Simulation summary

the reaction Rh(EtCp)(chd)* → Rh(cyclo[CH2CHCHCHCHCH])(EtCp)* + H* on Rh(111) precovered with 5.7 NH per nm², 1.57 nm² cell, chd: 1,3-cyclohexadiene; harmonic transition-state theory on RPBE//rev-vdW-DF2 (remark: may be too fast, as any rise to the separated fragments isn't counted; the reactant is unbound in this method, so this means little); log10 of the forward rate constant in s⁻¹ (200 °C): -1.1; log10 of the forward rate constant in s⁻¹ (300 °C): 1.4; log10 of the forward rate constant in s⁻¹ (400 °C): 3.2
ring-opening step cyclo[C(O)CCHCHCCCH2CH2]* -> CHCHCC(O)CH2CH2CC* on the Ir(100) surface; harmonic transition-state theory on RPBE//rev-vdW-DF2; log10 of the forward rate constant in s⁻¹ (200 °C): 4.4; log10 of the forward rate constant in s⁻¹ (300 °C): 6.0; log10 of the forward rate constant in s⁻¹ (400 °C): 7.1; log10 of the backward rate constant in s⁻¹ (300 °C): -0.6
reaction Al(CH3)(Cp)* → Al(Cp)* + CH3* on Al/Co-terminated CoAl(110); harmonic transition-state theory on optB88-vdW//rev-vdW-DF2 (remark: the same calculation in rev-vdW-DF2 missed its lab check on barriers; an adsorbate's ring lies on the surface, and has nearly left its metal); log10 of the forward rate constant in s⁻¹ (200 °C): 0.3; log10 of the forward rate constant in s⁻¹ (300 °C): 2.3; log10 of the forward rate constant in s⁻¹ (400 °C): 3.7
the reaction HCOOH* → HCO* + OH* on Ru(0001) precovered with 3.1 Me-amd per nm², 1.59 nm² cell, Me-amd: N,N'-dimethylacetamidinate; harmonic transition-state theory on rev-vdW-DF2 (remark: this method missed its lab check on clean surfaces' barriers); log10 of the forward rate constant in s⁻¹ (200 °C): 6.6; log10 of the forward rate constant in s⁻¹ (300 °C): 7.4; log10 of the forward rate constant in s⁻¹ (400 °C): 8.0
CH3OH(ad) → CH3O(ad) + H(ad) on Cp/Mo(321) (Cp precoverage 2.4 × 10¹⁴ cm⁻²), cell cross-section 1.67 nm^2; harmonic transition-state theory on RPBE//rev-vdW-DF2 (remark: the layer has a lower arrangement that the search missed; the reactant is unbound in this method, so this means little); log10 of the forward rate constant in s⁻¹ (200 °C): 10.2; log10 of the forward rate constant in s⁻¹ (300 °C): 10.7; log10 of the forward rate constant in s⁻¹ (400 °C): 11.1
reaction Si2H6(a) + I(a) → SiH3SiH2(a) + HI(a) on Si-terminated (112) tetragonal MoSi2 precovered to 5.6 I per nm², cell cross-section 1.24 nm^2; harmonic transition-state theory on rev-vdW-DF2 (remark: this method missed its lab check on clean surfaces' barriers; the surface itself rearranges; the layer rearranges into a higher form than its reference, and a lower one may exist; the search may have missed a lower arrangement of the layer); log10 of the forward rate constant in s⁻¹ (200 °C, per site at unit coverages): -1.0; log10 of the forward rate constant in s⁻¹ (300 °C, per site at unit coverages): 1.3; log10 of the forward rate constant in s⁻¹ (400 °C, per site at unit coverages): 2.9; log10 of the backward rate constant in s⁻¹ (300 °C, per site at unit coverages): 4.9
dissociation of adsorbed Si(CH3)3(N(C(CH3)(NCH3))(CH3)) into adsorbed Si(CH3)2(N(C(CH3)(NCH3))(CH3)) and adsorbed CH3 on Co(0001); harmonic transition-state theory on r2SCAN+rVV10//rev-vdW-DF2 (remark: the same calculation in rev-vdW-DF2 missed its lab check on barriers); log10 of the forward rate constant in s⁻¹ (200 °C): 3.8; log10 of the forward rate constant in s⁻¹ (300 °C): 5.2; log10 of the forward rate constant in s⁻¹ (400 °C): 6.2; log10 of the backward rate constant in s⁻¹ (300 °C, per site at unit coverages): -2.3; log10 of the reaction probability per collision from the gas (300 °C): -1.6
AlCl3I(ads) → AlCl2I(ads) + Cl(ads) on Al/Cu-terminated η2-CuAl(001) in the b < c < a axis setting; harmonic transition-state theory on r2SCAN+rVV10//rev-vdW-DF2 (remark: the same calculation in rev-vdW-DF2 missed its lab check on barriers); log10 of the forward rate constant in s⁻¹ (200 °C): 12.3; log10 of the forward rate constant in s⁻¹ (300 °C): 12.3; log10 of the forward rate constant in s⁻¹ (400 °C): 12.3; log10 of the backward rate constant in s⁻¹ (300 °C, per site at unit coverages): 10.2
the reaction Cu(P(CH3)3)* → Cu* + P(CH3)3* on Al/Cu-terminated θ-CuAl2(101); harmonic transition-state theory on rev-vdW-DF2 (remark: this method missed its lab check on barriers); log10 of the forward rate constant in s⁻¹ (200 °C): 5.2; log10 of the forward rate constant in s⁻¹ (300 °C): 6.4; log10 of the forward rate constant in s⁻¹ (400 °C): 7.3; log10 of the backward rate constant in s⁻¹ (300 °C, per site at unit coverages): 8.9
the reaction Ni(tmeda)Cl2* + AlH3* → Ni(tmeda)Cl* + AlH3Cl* on Al-terminated NiAl(100), tmeda: tetramethylethylenediamine; harmonic transition-state theory on r2SCAN+rVV10//rev-vdW-DF2 (remark: the same calculation in rev-vdW-DF2 missed its lab check on barriers); log10 of the forward rate constant in s⁻¹ (200 °C, per site at unit coverages): 6.6; log10 of the forward rate constant in s⁻¹ (300 °C, per site at unit coverages): 7.8; log10 of the forward rate constant in s⁻¹ (400 °C, per site at unit coverages): 8.6; log10 of the backward rate constant in s⁻¹ (300 °C, per site at unit coverages): 6.5
surface reaction Al(CH3)2Cl2* + RuCl(CO)3* ⟶ Ru(CH3)Cl(CO)3* + Al(CH3)Cl2* on the Al/Ru-terminated RuAl(110) slab; harmonic transition-state theory on rev-vdW-DF2 (remark: this method missed its lab check on barriers; a bond is so stretched that an adsorbate may be little more than its pieces; the barrier may be far too high, as the path may not begin at the reactant's lowest pose; the path may not begin at the reactant's pose); log10 of the forward rate constant in s⁻¹ (200 °C, per site at unit coverages): -11.6; log10 of the forward rate constant in s⁻¹ (300 °C, per site at unit coverages): -7.1; log10 of the forward rate constant in s⁻¹ (400 °C, per site at unit coverages): -4.0
bond-breaking step SiCl2OCH(CH3)2* → CH3CH(CH3)O* + SiCl2* on C54-TiSi2(131) (a < b < c) terminated in Si/Ti; harmonic transition-state theory on RPBE//rev-vdW-DF2 (remark: the saddle has no imaginary mode on a rigid slab; the barrier may be too low, as DFT didn't follow the whole path); log10 of the forward rate constant in s⁻¹ (200 °C): 8.0; log10 of the forward rate constant in s⁻¹ (300 °C): 8.9; log10 of the forward rate constant in s⁻¹ (400 °C): 9.5; log10 of the backward rate constant in s⁻¹ (300 °C, per site at unit coverages): 1.5